DFT results

tetragonal LiBeVO4 (I-4) | r2SCAN | mean atomic volume: 11.0 A^3/atom
rhombohedral Cs2MnPdCl6 (R-3m) | r²SCAN+U+rVV10 | largest atomic magnetic moment: 4.40 μB | magnetic polarization J: 0.00 T | energy by which FM order is favored over the best competing order: -96 meV per magnetic atom
orthorhombic TiB4 (Immm) | PBE | mean atomic volume: 8.6 A^3/atom
tetragonal Sr2NbMoO6 (I4/m) | r²SCAN+U | largest atomic magnetic moment: 1.62 μB | magnetic polarization J: 0.00 T | energy by which FM order is favored over the best competing order: -62 meV per magnetic atom
SrC2O2N2 (P21/c) | r²SCAN+rVV10 | modulus of rigidity: 41 GPa | modulus of elasticity in tension: 107 GPa
tetragonal Pr2InSb4 (P-4m2) | r²SCAN+rVV10 | E_form: -0.85 eV per atom
cubic CrF3 (Pm-3m) | r²SCAN+U | mass density: 3.27 g/cm^3 [expt.: CrF3 (R-3c): density 3.8 g/cm³ (288 to 298 K)]
monoclinic BiAsPoSe2 (P21/c) | r²SCAN+rVV10 | magnetization M: 0.00 μB/atom
monoclinic MgB2O4 (Pc) | r²SCAN+U | magnetization M: 0.00 μB/atom
orthorhombic Lu2NiSn6 (Cmmm) | PBE | magnetization M: 0.00 μB/atom
tetragonal Cs2TlTaSe4 (I-42m) | r²SCAN+rVV10 | mean atomic volume: 36.2 A^3/atom
trigonal Cs2Zr(PO4)2 (P-3m1) | r2SCAN | magnetization M: 0.00 μB/atom
Na3SbO4 (P2/c) | r2SCAN | bulk elastic modulus: 78 GPa
orthorhombic Ra2SnBr3Cl3 (P212121) | HSEsol | magnetization M: 0.00 μB/atom
rhombohedral KPbP (R3m) | r²SCAN+rVV10 | E_form: -0.39 eV per atom
tetragonal KLaFe2O6 (P4/mmm) | r2SCAN | largest atomic magnetic moment: 3.12 μB | magnetic polarization J: 0.00 T | Fermi-level spin polarization magnitude: 0.0 % | energy by which FM order is favored over the best competing order: -29 meV per magnetic atom
SrBiMn2O6 (I4mm) | r2SCAN | theoretical band gap: 0.00 eV
trigonal BaPbNi2O6 (P312) | r2SCAN (remark: the magnetic order is undecided) | largest atomic magnetic moment: 1.56 μB | magnetic polarization J: 0.16 T | energy by which FM order is favored over the best competing order: 0.0 meV per magnetic atom
LaLuSe3 (Cmcm) | r2SCAN | magnetization M: 0.00 μB/atom
orthorhombic Na4LiCoS4 (I222) | r2SCAN | E_form: -1.09 eV per atom
hexagonal NpZrB4 (P6/mmm) | r2SCAN | magnetization M: 0.00 μB/atom
tetragonal Sr2HgSnTe4 (P4/mmm) | HSE06 | mean atomic volume: 34.2 A^3/atom
ScNi2H6 (P6/mmm) | r2SCAN | E_form: -0.30 eV per atom
ScCrF6 (Imma) | PET-OMat, harmonic (on a structure that the potential relaxed and DFT didn't) | minimum optical mode frequency at Γ from a machine-learning force field (MLFF, imaginary modes negative): 85 cm^-1 | maximum phonon frequency at Γ from a machine-learned interatomic potential (no NAC): 586 cm^-1 | lowest vibrational wavenumber among modes that double the unit cell (machine-learned force field, negative when imaginary): 36 cm^-1 | largest imaginary phonon frequency from a machine-learning potential (given as negative, 0 if none): 0 cm^-1 | highest phonon wavenumber calculated with a machine-learning force field: 647 cm^-1 | MLIP-predicted mean phonon wavenumber: 294 cm^-1